Task: estimate the r2SCANh result for Ba12Sr3CaTi16O48 (space group I4mm).
Answer: formation enthalpy -3.43 eV per atom

Q: What does r2SCAN meta-GGA give for Ta3S2 (space group Aem2)?
A: The formation enthalpy is -0.88 eV per atom.